{"formula": "AlSn2Y", "sg": "P4/mmm", "case": "neutral Y_Sn, 32 atoms/cell", "xc": "DFT-r2SCAN", "average nearest-neighbor outward relaxation at the defect site [Å]": 0.020, "maximum host-atom displacement Δr_max [Å]": 0.205}
{"formula": "Al4Au2SiY", "sg": "P4/nmm", "case": "neutral Al_Au (8-fold site), 32 atoms/cell", "xc": "DFT-r2SCAN", "average nearest-neighbor outward relaxation at the defect site [Å]": 0.044, "maximum host-atom displacement Δr_max [Å]": 0.080}
{"formula": "In3GaAs3Sb", "sg": "Amm2", "case": "neutral Ga-on-In antisite (next to 4 As), 32-atom cell", "xc": "DFT-r2SCAN", "average nearest-neighbor outward relaxation at the defect site [Å]": -0.136, "maximum host-atom displacement Δr_max [Å]": 0.143}
{"formula": "Ni3CuAl2", "sg": "Cmmm", "case": "neutral Ni vacancy (next to 4 Al, 4 Cu and 4 Ni), 36-atom cell", "xc": "DFT-r2SCAN", "average nearest-neighbor outward relaxation at the defect site [Å]": -0.015, "maximum host-atom displacement Δr_max [Å]": 0.066}